gaseous TaHCl4⁻, doublet, anion of: tetrachlorohydridotantalum
functional: ωB97X-D3(BJ)
minimum Hirshfeld spin population on any Cl atom: 0.01
highest Cl Hirshfeld spin population: 0.08

gaseous MoH2Cl4⁻, doublet, rearranged, anion of: tetrachlorodihydridomolybdenum
functional: ωB97X-D3(BJ)
minimum Hirshfeld spin population on any Cl atom: 0.01
highest Cl Hirshfeld spin population: 0.06

gaseous MoH2Cl3⁻, triplet, anion of: trichlorodihydridomolybdenum
functional: ωB97X-D3(BJ)
minimum Hirshfeld spin population on any Cl atom: 0.08
highest Cl Hirshfeld spin population: 0.10

gaseous MoEtCl4⁻, triplet, anion of: tetrachloro(ethyl)molybdenum
functional: ωB97X-D3(BJ)
minimum Hirshfeld spin population on any Cl atom: 0.05
highest Cl Hirshfeld spin population: 0.10

gaseous Si(CH2SiMe3)Cl3⁻, doublet, anion of: trichloro(trimethylsilylmethyl)silane
functional: ωB97X-D3(BJ)
minimum Hirshfeld spin population on any Cl atom: 0.06
highest Cl Hirshfeld spin population: 0.17

gaseous RuOCl3, name: trichlorooxoruthenium
functional: ωB97X-D3(BJ)
minimum Hirshfeld spin population on any Cl atom: 0.03
highest Cl Hirshfeld spin population: 0.08

gaseous RuFCl3⁺, doublet, cation of: trichlorofluororuthenium
functional: ωB97X-D3(BJ)
minimum Hirshfeld spin population on any Cl atom: 0.11
highest Cl Hirshfeld spin population: 0.12

gaseous TaHCl4⁺, doublet, cation of: tetrachlorohydridotantalum
functional: ωB97X-D3(BJ)
minimum Hirshfeld spin population on any Cl atom: 0.02
highest Cl Hirshfeld spin population: 0.06